crystal  space group  system  functional  remark  result
orthorhombic Ba3SiO  Imma, No. 74  at 1.5 GPa  r2SCAN meta-GGA  -  lowest optical-branch frequency at the BZ center (negative for an imaginary mode) 11.49 cm^-1
rhombohedral Sn2Ge3SiN8  R3m, No. 160  -  PET-OMat-S (machine-learned potential)  without LO-TO splitting  highest Γ-point phonon frequency 843 cm^-1
orthorhombic HfScCoNi  Amm2, No. 38  -  HSE06 hybrid DFT  -  average DOS within approximately ±0.2 eV of the Fermi level 0.455 states/eV per atom; ⟨vF⟩ 4.161 10⁵ m/s; GH 47.19 GPa; polycrystalline Young's modulus (Hill) 126.8 GPa; Poisson's ratio (Voigt–Reuss–Hill average) 0.343; longitudinal wave velocity of the polycrystalline aggregate 4.692 km/s
Ga5As4P  Imm2  -  GFN1-xTB (tight binding)  -  GH 31.27 GPa; polycrystalline Young's modulus (Hill) 79.71 GPa; Poisson's ratio (Voigt–Reuss–Hill average) 0.274; Vickers hardness HV from an empirical formula 4.722 GPa; longitudinal wave velocity of the polycrystalline aggregate 4.596 km/s; isotropic aggregate VS 2.563 km/s